Simulation summary

Calculations on Na2TlBO3 in Pmmn with DD-RSH-CAM with spin-orbit coupling yield a calculated excess of the least direct gap over the band gap by DD-RSH-CAM of 0.00 eV.

Calculations on Na(NH3)I in Cc with DD-RSH-CAM with spin-orbit coupling yield a calculated excess of the least direct gap over the band gap by DD-RSH-CAM of 0.00 eV.

Calculations on In3I2Cl in C2/m with DD-RSH-CAM with spin-orbit coupling yield a calculated excess of the least direct gap over the band gap by DD-RSH-CAM of 0.00 eV.

With DD-RSH-CAM with spin-orbit coupling, we obtain for TlHCl2 in I4/mcm a calculated excess of the least direct gap over the band gap by DD-RSH-CAM of 0.00 eV.

Calculations on HgZn(SeCN)4 in I-4 with DD-RSH-CAM with spin-orbit coupling yield a calculated excess of the least direct gap over the band gap by DD-RSH-CAM of 0.37 eV.

Calculations on Na2ZnSiS4 in I-4 with DD-RSH-CAM with spin-orbit coupling yield a calculated excess of the least direct gap over the band gap by DD-RSH-CAM of 0.00 eV.

With DD-RSH-CAM with spin-orbit coupling, we obtain for PbCO3 in R3m a calculated excess of the least direct gap over the band gap by DD-RSH-CAM of 0.08 eV.

Calculations on PbBi2O3(TeO3) in Cmc2_1 with DD-RSH-CAM with spin-orbit coupling yield a calculated excess of the least direct gap over the band gap by DD-RSH-CAM of 0.18 eV.

With DD-RSH-CAM with spin-orbit coupling, we obtain for Lu2O2Se in P-3m1 a calculated excess of the least direct gap over the band gap by DD-RSH-CAM of 0.09 eV.

With DD-RSH-CAM, we obtain for CaSiN2 in I-42d a calculated excess of the least direct gap over the band gap by DD-RSH-CAM of 0.22 eV.

With DD-RSH-CAM with spin-orbit coupling, we obtain for BaSrNH in P3m1 a calculated excess of the least direct gap over the band gap by DD-RSH-CAM of 0.18 eV.

With DD-RSH-CAM with spin-orbit coupling, we obtain for Cd2SiO4 in I-42m a calculated excess of the least direct gap over the band gap by DD-RSH-CAM of 0.71 eV.

Calculations on ZnAlSbSe in Pmn21 with DD-RSH-CAM with spin-orbit coupling yield a calculated excess of the least direct gap over the band gap by DD-RSH-CAM of 0.01 eV.

With DD-RSH-CAM with spin-orbit coupling, we obtain for Zn(SeCN)2 in I-4 a calculated excess of the least direct gap over the band gap by DD-RSH-CAM of 0.30 eV.

Calculations on Cs2LiBiCl6 in Fm-3m with DD-RSH-CAM with spin-orbit coupling yield a calculated excess of the least direct gap over the band gap by DD-RSH-CAM of 0.54 eV.

With DD-RSH-CAM with spin-orbit coupling, we obtain for Ge2P2S6 in Pc a calculated excess of the least direct gap over the band gap by DD-RSH-CAM of 0.07 eV.

With DD-RSH-CAM with spin-orbit coupling, we obtain for KAg3S2 in P-3m1 a calculated excess of the least direct gap over the band gap by DD-RSH-CAM of 0.30 eV.

Calculations on Ba2(BH4)As in R3m with DD-RSH-CAM with spin-orbit coupling yield a calculated excess of the least direct gap over the band gap by DD-RSH-CAM of 0.00 eV.

Calculations on TlBiSCl2 in Pnma with DD-RSH-CAM with spin-orbit coupling yield a calculated excess of the least direct gap over the band gap by DD-RSH-CAM of 0.19 eV.

Calculations on MgSn4O2(BO3)2 in P-4 with DD-RSH-CAM with spin-orbit coupling yield a calculated excess of the least direct gap over the band gap by DD-RSH-CAM of 0.36 eV.

With DD-RSH-CAM with spin-orbit coupling, we obtain for InSiHS in P21/m a calculated excess of the least direct gap over the band gap by DD-RSH-CAM of 0.28 eV.

Calculations on Sr2BiTaO6 in P2_1/c with DD-RSH-CAM with spin-orbit coupling yield a calculated excess of the least direct gap over the band gap by DD-RSH-CAM of 0.10 eV.

With DD-RSH-CAM with spin-orbit coupling, we obtain for Ca2GaSeBr5 in P3m1 a calculated excess of the least direct gap over the band gap by DD-RSH-CAM of 0.00 eV.

Calculations on Cs4BaI6 in I4/mmm with DD-RSH-CAM with spin-orbit coupling yield a calculated excess of the least direct gap over the band gap by DD-RSH-CAM of 0.02 eV.

Calculations on HgIn2Se4 in I-4 with DD-RSH-CAM with spin-orbit coupling yield a calculated excess of the least direct gap over the band gap by DD-RSH-CAM of 0.00 eV.

Calculations on SbAs in P63mc with DD-RSH-CAM with spin-orbit coupling yield a calculated excess of the least direct gap over the band gap by DD-RSH-CAM of 0.59 eV.

With DD-RSH-CAM with spin-orbit coupling, we obtain for rhombohedral ZnIn2S4 in R3m a calculated excess of the least direct gap over the band gap by DD-RSH-CAM of 0.00 eV.

Calculations on RbGeH3 in P2_1/m with DD-RSH-CAM with spin-orbit coupling yield a calculated excess of the least direct gap over the band gap by DD-RSH-CAM of 0.18 eV.

Calculations on PbLaO2Cl in Cmcm with DD-RSH-CAM with spin-orbit coupling yield a calculated excess of the least direct gap over the band gap by DD-RSH-CAM of 0.49 eV.

Calculations on LiSbTe2 in R-3m with DD-RSH-CAM with spin-orbit coupling yield a calculated excess of the least direct gap over the band gap by DD-RSH-CAM of 0.01 eV.

Calculations on Ca3In2N4 in C2/c with DD-RSH-CAM with spin-orbit coupling yield a calculated excess of the least direct gap over the band gap by DD-RSH-CAM of 0.00 eV.

Calculations on Sr2SnSe3S in Ama2 with DD-RSH-CAM with spin-orbit coupling yield a calculated excess of the least direct gap over the band gap by DD-RSH-CAM of 0.00 eV.